vdW-DF-C09 run on NiCu2Zn (P4/mmm) (remark: doubtful) finished: average band velocity magnitude at EF = 6.364 10⁵ m/s
AM05 run on CaLaCoCu (Amm2) (remark: doubtful) finished: average band velocity magnitude at EF = 2.952 10⁵ m/s
HSE12 run on Mg2ZrPd (P4/mmm) (remark: doubtful) finished: average band velocity magnitude at EF = 4.477 10⁵ m/s
r2SCAN-L run on CsCl-type IrAl, (110) biaxial strain, ε = +1.5% (remark: doubtful) finished: average band velocity magnitude at EF = 3.475 10⁵ m/s
WC run on InSnSb (P3m1), uniaxial strain ε = -0.75% along [0001] (remark: doubtful) finished: average band velocity magnitude at EF = 8.290 10⁵ m/s
optPBE-vdW run on Ag (R-3m) (remark: doubtful) finished: average band velocity magnitude at EF = 13.30 10⁵ m/s
SCAN+rVV10 run on BeCu2 (I4/mmm) (remark: doubtful) finished: average band velocity magnitude at EF = 10.38 10⁵ m/s
optB88-vdW run on ZrSe (P4/nmm), on the lattice of ZrS (remark: doubtful) finished: average band velocity magnitude at EF = 4.108 10⁵ m/s